DFT results

## Sc2WO6 (P21/c)
r²SCAN results
bulk elastic modulus: 115 GPa

## Rh6Pd2Zn6Te (P-4m2, No. 115)
r²SCAN results
bulk elastic modulus: 174 GPa

## TlNi2GeO3(AsO4) (P31c, No. 159)
r²SCAN+U+rVV10 results
bulk elastic modulus: 125 GPa

## Lu5Ge3 (P6_3/mcm, No. 193)
r²SCAN results
bulk elastic modulus: 84 GPa

## Ru2AlB2 (Cmmm)
r²SCAN results
bulk elastic modulus: 251 GPa

## Tb2Ir3Si (P6_3/mmc, No. 194)
r²SCAN results
bulk elastic modulus: 188 GPa

## CaLu3BiSi3O13 (P-3, No. 147)
r²SCAN results
bulk elastic modulus: 143 GPa

## ErMo15C8 (Cm, No. 8)
r²SCAN results
bulk elastic modulus: 279 GPa